Calculated properties

Ni4B3 (space group C2/c, No. 15), Be at an interstitial site by DFT-r2SCAN -> binding energy of a single interstitial Be atom -0.69 eV, excess volume of the cell with one added Be atom over the pristine cell 8.9 Å^3, change in total magnetization of the cell upon insertion of one Be atom 0.00 Bohr magnetons